First-principles data

hydroxyl-covered monoclinic HfO2(-111) with OH densities of 2.3 nm⁻² (terminal) and 2.3 nm⁻² (bridging), surface Hf atom (bonded to 6 O, and to N of the adsorbate; 2.0 Å below the adsorbate-free surface's top heavy atom) beside intact adsorbed SiH2(NMe2)2, adsorbed at an areal density of 0.76/nm² / r²SCAN on r²SCAN+rVV10 geometries (remark: a bond of the surface opens) / Bader atomic charge q(Hf) in the electronic ground state 2.63 e / QTAIM charge of Hf in the presence of the core hole, including the hole's charge 2.75 e
an extra Hf atom in hydrogenated amorphous silicon nitride (SiN:H) with 20% H, charge +3, mean over cells' lowest sites / r²SCAN (remark: the glass is a bond-switching model; the guest binds to a flaw of the glass in some cells) / Bader effective charge of Hf, positive for electron loss 2.17 e / total magnetic moment 1 Bohr magnetons
Ti2CN [I4_1/amd, #141], Hf_Ti center, alloy with ordered site occupancies / r²SCAN / QTAIM atomic charge q(Hf) 2.11 e / local magnetic moment on Hf 0 Bohr magnetons / trace of the relaxation volume tensor 5.2 Å3 / nearest Hf–N separation 2.18 Å / nearest Hf–C separation 2.19 Å
TaSi2 [P6_222, #180], Hf diffusion by exchange with a vacancy, Ta-site substitutional–vacancy pair, vacancy also on the Ta site / r²SCAN / QTAIM (Bader) net atomic charge of Hf at the saddle point 1.34 e / local magnetic moment on Hf in the transition state 0 Bohr magnetons / saddle-point relaxation volume 8.4 Å3 / d_min(Hf-Si) at the TS 2.62 Å / d_min(Hf-Ta) at the TS 3.25 Å
hafnon (HfSiO4), Si_Hf-V_O pair, charge 0, atom: Hf with 7 O at 2.10 to 2.30 Å, 2.2 Å from the defect / r²SCAN / ground-state q_Bader(Hf) 2.62 e / change in Hf Bader charge relative to the perfect crystal -0.12 e
MoN [Pnma, #62], Hf diffusion by exchange with a vacancy, substituting for Mo, with an Mo vacancy partner, cell setting b < c < a / r²SCAN (remark: a structure wasn't relaxed in its final electronic state) / QTAIM (Bader) net atomic charge of Hf at the saddle point 2.09 e / local magnetic moment on Hf in the transition state 0 Bohr magnetons / saddle-point relaxation volume 2.4 Å3 / d_min(Hf-N) at the TS 2.16 Å / d_min(Hf-Mo) at the TS 2.78 Å
HfZrO4 [Pc, #7], La_Zr-N_O pair, polar orthorhombic, layer-by-layer Hf/Zr ordering on (001), defect charge 0, O site (nearest neighbors: 2 Zr at 2.04–2.16 Å, 1 Hf at 2.13 Å) / r²SCAN / q_Bader(Hf) for one atom 5.0 Å from the defect center 2.65 e
p(2×2) asymmetric-dimer phase of clean Si0.5Ge0.5(100), Hf atom (bonded to 3 N and 5 C, and to Ge of the surface) of intact adsorbed HfCp(NMe2)3, adsorbed at an areal density of 0.82/nm² / r²SCAN on r²SCAN+rVV10 geometries (remark: one random arrangement of the alloy; partly dissociated, with a bond stretched by over 18%; at best metastable, as a reacted form is lower) / Bader atomic charge q(Hf) in the electronic ground state 2.23 e / QTAIM charge of Hf in the presence of the core hole, including the hole's charge 2.08 e / adsorbate's uptake of Bader electrons in response to core ionisation (overstates the charge transfer) 0.37